Simulation summary

formula  symmetry  system  functional  remark  result
trinickel silicide (Ni3Si)  Pm-3m  He at a vacancy trap on the Ni sublattice, He at Ni vacancy, 8 Ni and 4 Si neighbours, vacancy formation included, He gas and elemental Ni references  r2SCAN+rVV10 on rescaled r2SCAN geometries  not checked against measurements  solution energy (without zero-point energy) 3.81 eV; solution energy (with zero-point energy from r2SCAN) 3.91 eV
ruthenium (Ru)  P6_3/mmc  bound vacancy–sulfur pair, relative to the vacancy-free host, S adjacent to 9 Ru, H2S as S source and H2 as by-product  RPBE on rescaled r2SCAN geometries  not checked against measurements  solution energy (without zero-point energy) 2.20 eV; solution energy (with zero-point energy from r2SCAN) 2.10 eV
niobium disilicide (NbSi2)  P6_222  substitutional zirconium on the niobium site, chemical potentials bounded by the elemental phases or spontaneous vacancy formation, competing compounds not considered  RPBE on r2SCAN geometries  not checked against measurements  solution energy (Nb-rich, Zr from bulk Zr) 0.12 eV; solution energy (Si-rich, Zr from bulk Zr) -1.46 eV
Ta3N5 with an amorphous structure  -  one Ar atom, most favorable site in one cell, center to nearest glass atom 2.13 Å before insertion, shortest contact after insertion 2.63 Å for Ar–N  r2SCAN+rVV10  not checked against measurements; a learned potential made the glass  solution energy (from the free gas, negative if bound) 1.40 eV; zero-point correction to the solution energy 0.03 eV
TiSi2  Cmcm  He trapped at a vacancy of Si, the lowest of the inequivalent Si sites, He next to 6 Ti and 6 Si, including the vacancy's formation, He taken from He gas, removed Si referred to the pure element  r2SCAN+rVV10 on rescaled r2SCAN geometries  not checked against measurements  solution energy (without zero-point energy) 2.50 eV; solution energy (with zero-point energy from r2SCAN) 2.58 eV
tantalum (Ta)  Im-3m  zinc interstitial defect  optB86b-vdW on r2SCAN geometries  not checked against measurements  solution energy (against bulk Zn) 4.05 eV
Mo2C  Pbcn  Ir on C's site, rich limits set by the pure elements or spontaneous vacancies, ignoring other compounds  optB86b-vdW on r2SCAN geometries  not checked against measurements  solution energy (Mo-rich, Ir from bulk Ir) 4.50 eV; solution energy (C-rich, Ir from bulk Ir) 5.06 eV
molybdenum disilicide (MoSi2)  I4/mmm  cobalt interstitial defect  r²SCAN  not checked against measurements; may not be converged with the cell's size  solution energy (against bulk Co) 2.36 eV
Ti2AlN  P6_3/mmc  niobium interstitial defect  optB86b-vdW on r2SCAN geometries  not checked against measurements; it pushes an atom of Al off its site  solution energy (against bulk Nb) 3.29 eV
TiAlN2  I4_1/amd  substitutional vanadium on the aluminum site, atomically ordered alloy  RPBE on r2SCAN geometries  not checked against measurements  solution energy (against bulk V and bulk Al) -0.50 eV
rhodium aluminide (RhAl)  Pm-3m  substitutional iridium on the rhodium site, chemical potentials bounded by the elemental phases or spontaneous vacancy formation, competing compounds not considered  r²SCAN  not checked against measurements  solution energy (Rh-rich, Ir from bulk Ir) 0.04 eV; solution energy (Al-rich, Ir from bulk Ir) -1.75 eV
Rh interstitial in a-Sc2O3  -  charge q = +3, EF − E_VBM = Eg/2, mean of the per-cell minimum-energy sites  HSE06 on r2SCAN geometries  not checked against measurements; a learned potential made the glass  solution energy (against a free Rh atom) -2.06 eV
Ta5N6  P6_3/mcm  carbon interstitial defect, ground-state configuration, C kicks out N and occupies its site, 1 N neighbours, host N off lattice sites, μ_C from diamond  RPBE on rescaled r2SCAN geometries  not checked against measurements; the real crystal is probably full of vacancies, unlike this ideal one  solution energy (without zero-point energy) 3.64 eV
Si interstitial in a-Ta2N  -  inserted into the largest voids, then relaxed, average over sites  RPBE on r2SCAN geometries  not checked against measurements; a learned potential made the glass; the glass settled further at some sites; an estimate, as the glass settled further at some sites  solution energy (against bulk Si) -0.26 eV
iridium oxide (IrO2)  P4_2/mnm  substitutional cobalt on the iridium site, chemical potentials bounded by the elemental phases or spontaneous vacancy formation, competing compounds not considered  PBEsol on r2SCAN geometries  not checked against measurements  solution energy (Ir-rich, Co from bulk Co) -0.36 eV; solution energy (O-rich, Co from bulk Co) -3.02 eV
aluminum (Al)  Fm-3m  substitutional cobalt impurity  r²SCAN  not checked against measurements  solution energy (against bulk Co) -0.46 eV
TaSi2  P6222  Cl trapped at a vacancy of Ta, Cl next to 5 Si and 1 Ta, including the vacancy's formation, Cl taken from HCl with release of H2, removed Ta referred to the pure element  RPBE on rescaled r2SCAN geometries  not checked against measurements  solution energy (without zero-point energy) 6.66 eV; solution energy (with zero-point energy from r2SCAN) 6.66 eV
GeSe2 with an amorphous structure  -  one Cl2 molecule, most favorable site in one cell, center to nearest glass atom 3.35 Å before insertion, shortest contact after insertion 2.66 Å for Cl–Se  r2SCAN+rVV10  not checked against measurements; a learned potential made the glass; for the intact gas, which may also react with the glass; the gas is partly an ion, which semilocal DFT favours  solution energy (from the free gas, negative if bound) -0.50 eV; zero-point correction to the solution energy 0.02 eV
RuAl  Pm-3m  Bi on Al's site  PBEsol on r2SCAN geometries  not checked against measurements  solution energy (against bulk Bi and bulk Al) 2.71 eV
Mo3Al  Pm-3n  substitutional zinc on the aluminum site, chemical potentials bounded by the elemental phases or spontaneous vacancy formation, competing compounds not considered  optB86b-vdW on r2SCAN geometries  not checked against measurements  solution energy (Mo-rich, Zn from bulk Zn) -0.01 eV; solution energy (Al-rich, Zn from bulk Zn) 0.90 eV
HfC  Fm-3m  Ni on Hf's site, rich limits set by the pure elements or spontaneous vacancies, ignoring other compounds  PBEsol on r2SCAN geometries  not checked against measurements  solution energy (Hf-rich, Ni from bulk Ni) 5.21 eV; solution energy (C-rich, Ni from bulk Ni) 4.00 eV
ruthenium monosilicide (RuSi)  Pm-3m  substitutional niobium on the silicon site, chemical potentials bounded by the elemental phases or spontaneous vacancy formation, competing compounds not considered  PBEsol on r2SCAN geometries  not checked against measurements; may not be converged with the cell's size  solution energy (Ru-rich, Nb from bulk Nb) 0.38 eV; solution energy (Si-rich, Nb from bulk Nb) 1.30 eV
HfB2  P6/mmm  F trapped at a vacancy of Hf, F next to 6 B and 2 Hf, including the vacancy's formation, F taken from F2 gas, removed Hf referred to the pure element  r2SCAN+rVV10 on rescaled r2SCAN geometries  not checked against measurements  solution energy (without zero-point energy) 4.80 eV; solution energy (with zero-point energy from r2SCAN) 4.82 eV
TaN  P-62m  W on Ta's site, the lowest of the inequivalent sites, rich limits set by the pure elements or spontaneous vacancies, ignoring other compounds  RPBE on r2SCAN geometries  not checked against measurements; may not be converged with the cell's size  solution energy (Ta-rich, W from bulk W) 1.81 eV; solution energy (N-rich, W from bulk W) -0.15 eV